DFT results

Crystal	Symmetry	Case	Functional	Remark	Result
C6H9BrN2S2	#15	-	DD-RSH-CAM	-	calculated electronic band gap 5.26 eV
HgCdSeTe	#156	ε_[1-100] = -1.2%, uniaxial	PET-MAD-S 1.6 (machine-learned potential)	-	atomic volume 32.2 Å³ per atom
PdO2F2	#2	1 GPa	r²SCAN+D3(BJ)	-	atomic volume 12.0 Å³ per atom
WPO4F	C2/c	+1% biaxial strain in the (001) plane	r2SCAN meta-GGA	-	electronic density of states near the Fermi level (within about 0.4 eV) 0.683 states/eV per atom; strain energy per atom 0.783 meV per atom; mean in-plane stress σ∥ (positive = tensile) 1.280 GPa
AuSe2Br6	P-1	at 3 GPa	r²SCAN+D3(BJ)	doubtful	maximum first-shell bond length around bromine 2.567 angstrom
chromium ditelluride	-	isolated sheet	DFT (PBEsol)	-	electronic density of states near the Fermi level (within about 0.2 eV) 0.658 states/eV per atom; spin polarisation near the Fermi level 70.98 %; maximum spin magnetic moment on a single atom 2.610 μB
Ni3Ag3Ga2	#47	fixed Ni3Cu3Ga2 cell	DFT-LDA	-	electronic density of states near the Fermi level (within about 0.2 eV) 0.385 states/eV per atom
Cs6TeSO8F2	#216	+3% (111) biaxial strain	HSE06 hybrid DFT	doubtful	mh* (harmonic average over directions) 4.833 m₀
C32H30O8S2	#2	0.5 GPa	HISS	doubtful: the k-points may have missed a band edge, or a crossing of bands	electron effective mass 3.61 m₀
Y3PdAg2	#123	fixed Y3PdZn2 cell	WC	-	electronic density of states near the Fermi level (within about 0.2 eV) 0.730 states/eV per atom
CrFe2Al	#123	-	DFT (PBEsol)	-	atomic volume 10.9 Å³ per atom
Cu2CoSiSe4	#31	-	MACE-MPA-0 (machine-learned potential)	not the ground state	K0 62 GPa
Sc4CSeS	Imma	-	DFT (PBEsol)	-	atomic volume 19.1 Å³ per atom
TiWInC	#186	-	r2SCAN meta-GGA	-	electronic density of states near the Fermi level (within about 0.2 eV) 0.386 states/eV per atom; isotropic shear modulus μ (Hill approximation) 111.5 GPa; modulus of elasticity (Hill average) 275.4 GPa; elastic constant C11 321.6 GPa; elastic constant C12 84.80 GPa; elastic constant C13 111.4 GPa
Fe3SnSe2	#194	-	rVV10	-	total magnetic moment per atom 1.11 Bohr magnetons per atom
IrO2	P42/mnm	-	mBEEF	-	electronic density of states near the Fermi level (within about 0.2 eV) 0.476 states/eV per atom
CsKPdSi2	P3m1	on the lattice of CsRbPdSi2	HSE06 hybrid DFT	-	calculated electronic band gap 0.98 eV
Y3Ir	#63	8 GPa	r2SCAN meta-GGA	-	electronic density of states near the Fermi level (within about 0.2 eV) 0.893 states/eV per atom
CrB-type manganese monoboride	-	-1.6% (010) biaxial strain	HISS	-	electronic density of states near the Fermi level (within about 0.2 eV) 0.225 states/eV per atom; spin polarisation near the Fermi level -10.37 %; maximum spin magnetic moment on a single atom 2.806 μB
V2CAs2	#166	+1.5% (0001) biaxial strain, out-of-plane dimension fixed	PBEsol+DMFT	-	long-time d-shell moment in the paramagnet (maximum over sites) 0.160 μB; maximum short-time (τ = 0) d-shell moment 1.780 μB; quasiparticle mass enhancement factor m*/mb 1.157
LaLuNi4Ga2	#187	-	HSE12s	-	calculated electronic band gap 0.00 eV
NaLaZr2O6	#31	-	DFT (PBEsol)	-	E − E(R3) -16.27 meV per atom
NiCuAsO	#129	-	PET-OMAD-S (machine-learned potential)	-	isotropic shear modulus μ (Hill approximation) 12.61 GPa; modulus of elasticity (Hill average) 36.02 GPa; elastic constant C11 143.4 GPa; elastic constant C12 67.87 GPa; elastic constant C13 65.48 GPa; elastic constant C33 91.72 GPa
stannic sulfide	#166	ε_[1-100] = +1.2%, uniaxial	r²SCAN+D3(BJ)	-	atomic volume 23.3 Å³ per atom
Cu4AgAl5	#123	-	DFT (PBEsol)	-	wavenumber of the lowest-lying optical phonon at the Brillouin zone centre (negative if imaginary) 31.36 cm^-1
C3H5NTe2	#2	4 GPa	evGW@r²SCAN	-	calculated smallest direct gap 3.014 eV
C6H4F4Cl2N2	P-1	-	rVV10	without LO-TO splitting	maximum zone-center phonon frequency (no LO-TO splitting) 3103 cm^-1
ZrPt6Ag	Amm2	-	SevenNet-l3i5 (machine-learned potential)	-	ΔEf -0.54 eV per atom
C10H8N2Te2	P21/c	-	HSE06+D3(BJ)	-	calculated smallest direct gap 3.236 eV
Hg6TeSe5	#1	-	r2SCAN meta-GGA	-	atomic volume 28.9 Å³ per atom
Ba4ZnCuF12	#12	-	DFT (PBEsol)	-	maximum spin magnetic moment on a single atom 0.701 μB
Sn7C3	#8	-	PET-OMAD-S (machine-learned potential)	-	isotropic shear modulus μ (Hill approximation) 11.06 GPa; modulus of elasticity (Hill average) 30.71 GPa; Hill-averaged Poisson ratio 0.389; longitudinal sound velocity vl (polycrystalline) 3.155 km/s; transverse acoustic velocity vT in polycrystalline form 1.345 km/s; elastic Debye temperature θD 157.9 K